Task: estimate the HISS result for the Ti_Si–P_C complex in 4H-SiC (on the quasi-cubic site of C and the quasi-cubic site of Si, net spin 0 μB at charge +1 and 1 μB at charge 0) (remark: such values missed their lab check).
Answer: vertical emission energy for radiative electron capture at charge state +1 0.78 eV, E_abs for electron photoemission to the conduction band from q = 0 (vertical) 1.65 eV, photon energy of vertical emission on hole capture at charge 0, if radiative 2.03 eV and vertical hole photoionization energy of the defect in charge state +1 2.90 eV